We ran transition-state theory on r2SCAN+rVV10 on an individual Pt adatom on Cu(100) at +3% (tensile) in-plane biaxial strain (remark: not checked against measurements; the prefactor is assumed, and may be tenfold off) and found that its exchange rate per path with a surface atom at 25 °C is 6300 s⁻¹, its exchange rate per path with a surface atom at 100 °C is 340000 s⁻¹, its exchange rate per path with a surface atom at 250 °C is 3.2e+07 s⁻¹ and its exchange rate per path with a surface atom at 400 °C is 4e+08 s⁻¹.
We ran transition-state theory on r2SCAN+rVV10 on a single Os atom adsorbed on W(100) (remark: this method missed its lab check on barriers; the slab's magnetism may be an artefact; the prefactor is assumed, and may be tenfold off) and found that its exchange rate per path with a surface atom at 25 °C is 4.4e-19 s⁻¹, its exchange rate per path with a surface atom at 100 °C is 6.3e-13 s⁻¹, its exchange rate per path with a surface atom at 250 °C is 6.7e-06 s⁻¹ and its exchange rate per path with a surface atom at 400 °C is 0.052 s⁻¹.
We ran transition-state theory on RPBE with PBEsol's prefactor on a single Pd atom adsorbed on Mo(100) (remark: the same calculation in r2SCAN+rVV10 missed its lab check on barriers; probably depends on the cell's size; the prefactor is assumed, and may be tenfold off) and found that its exchange rate per path with a surface atom at 25 °C is 1.4e-05 s⁻¹, its exchange rate per path with a surface atom at 100 °C is 0.042 s⁻¹, its exchange rate per path with a surface atom at 250 °C is 380 s⁻¹ and its exchange rate per path with a surface atom at 400 °C is 59000 s⁻¹.
When a single Ir atom adsorbed on Pd(100) is calculated with transition-state theory on r2SCAN+rVV10 with PBEsol's prefactor (remark: this method missed its lab check on barriers; the slab's magnetism may be an artefact; the prefactor is assumed, and may be tenfold off), the exchange rate per path with a surface atom at 25 °C is 7900 s⁻¹, the exchange rate per path with a surface atom at 100 °C is 410000 s⁻¹, the exchange rate per path with a surface atom at 250 °C is 3.6e+07 s⁻¹ and the exchange rate per path with a surface atom at 400 °C is 4.4e+08 s⁻¹.
When a single Sn atom adsorbed on Au(111) is calculated with transition-state theory on r2SCAN+rVV10 (remark: this method missed its lab check on barriers; the prefactor is assumed, and may be tenfold off), the exchange rate per path with a surface atom at 25 °C is 1.4 s⁻¹, the exchange rate per path with a surface atom at 100 °C is 370 s⁻¹, the exchange rate per path with a surface atom at 250 °C is 220000 s⁻¹ and the exchange rate per path with a surface atom at 400 °C is 7.6e+06 s⁻¹.
We ran transition-state theory on RPBE with r2SCAN+rVV10's prefactor on a single W adatom on one layer of pseudomorphic Au on Ru(0001) (remark: not checked against measurements; the adatom is metastable, as it's lower once it enters or rearranges the surface; functionals disagree on its spin; the added element's arrangement is assumed; the prefactor is assumed, and may be tenfold off; only a scale, as the barrier is under 3 kT) and found that its exchange rate per path with a surface atom at 400 °C is 1.5e+11 s⁻¹.
When a single Re atom adsorbed on Al(111) is calculated with transition-state theory on RPBE (remark: the same calculation in r2SCAN+rVV10 missed its lab check on barriers; the adatom is metastable, as it's lower once it enters or rearranges the surface; functionals disagree on its spin; the prefactor is assumed, and may be tenfold off), the exchange rate per path with a surface atom at 25 °C is 1.9e+11 s⁻¹.
We ran transition-state theory on RPBE with PBEsol's prefactor on a single Ta adatom on Zr(0001) (remark: the same calculation in r2SCAN+rVV10 missed its lab check on barriers; the program warned about an electronic state; the slab's magnetism may be an artefact; the prefactor is assumed, and may be tenfold off) and found that its exchange rate per path with a surface atom at 25 °C is 0.46 s⁻¹, its exchange rate per path with a surface atom at 100 °C is 140 s⁻¹, its exchange rate per path with a surface atom at 250 °C is 100000 s⁻¹ and its exchange rate per path with a surface atom at 400 °C is 3.8e+06 s⁻¹.
We ran transition-state theory on RPBE on an isolated V adatom on Ni(100) (remark: the same calculation in r2SCAN+rVV10 missed its lab check on barriers; functionals disagree on its spin; the prefactor is assumed, and may be tenfold off) and found that its exchange rate per path with a surface atom at 25 °C is 0.77 s⁻¹, its exchange rate per path with a surface atom at 100 °C is 270 s⁻¹, its exchange rate per path with a surface atom at 250 °C is 220000 s⁻¹ and its exchange rate per path with a surface atom at 400 °C is 8.8e+06 s⁻¹.
We ran transition-state theory on RPBE with r2SCAN+rVV10's prefactor on a single Pd adatom on Ag(100) (remark: the same calculation in r2SCAN+rVV10 missed its lab check on barriers; the prefactor is assumed, and may be tenfold off) and found that its exchange rate per path with a surface atom at 25 °C is 16000 s⁻¹, its exchange rate per path with a surface atom at 100 °C is 750000 s⁻¹, its exchange rate per path with a surface atom at 250 °C is 5.9e+07 s⁻¹ and its exchange rate per path with a surface atom at 400 °C is 6.6e+08 s⁻¹.